Calculated properties

formula, space group, theory, result
hafnium gallium tin nitride Hf₄GaSnN₂, #187, r²SCAN, formation energy -1.1 eV per atom
Sr₂Ca intermetallic, #139, r²SCAN, states at the Fermi level 0.83 per eV per atom
nickel titanium silicide Ni₂TiSi, #63, r²SCAN, volume 12 Å³ per atom
HgCr2O7, P32, r2SCAN+rVV10, formation energy -1.5 eV per atom
CrMnFe intermetallic, #107, r²SCAN, absorption of a small sphere in water (400 to 700 nm) 10 μm²/μm³; absorption of a small sphere in water (700 to 1350 nm) 3.5 μm²/μm³
K3Ca2HgF9, P-3m1, r²SCAN, electron density of states mass 0.98 m_e; effective density of conduction states at 300 K 2.4e+19 per cm³; distance to the next conduction band 2.68 eV; hole mass 13 m_e; hole density of states mass 23 m_e; effective density of valence states at 300 K 2.8e+21 per cm³
chromium hafnium niobium oxide CrHfNbO₆, #102, r2SCAN+U, elastic constant (C11) 284 GPa; elastic constant (C12) 197 GPa; elastic constant (C13) 155 GPa; elastic constant (C33) 462 GPa; elastic constant (C44) 109 GPa; elastic constant (C66) 218 GPa
CaPtZnGa₂ intermetallic, #44, r²SCAN, interband ε2 (3 eV) 7.9; interband ε2 (5 eV) 6.3
(H3O)Cl·H2O, P21/c, r2SCAN+rVV10, "electrons per atom (filled shells, O 2p) 5.0; band centre from the valence band top (filled shells, O 2p) -4.82 eV; electrons per atom (filled shells, H 1s) 0.4; band centre from the valence band top (filled shells, H 1s) -7.43 eV; electrons per atom (filled shells, Cl 3p) 5.6; band centre from the valence band top (filled shells, Cl 3p) -0.64 eV"
C₂₂H₁₂S₂, #1, r2SCAN+rVV10, distance to the next valence band 0.12 eV
Sr3Ca7Zn4, C2/m, r²SCAN, volume 35 Å³ per atom
potassium sodium indium iodide K₂NaInI₄, #10, r2SCAN+rVV10, formation energy -1.3 eV per atom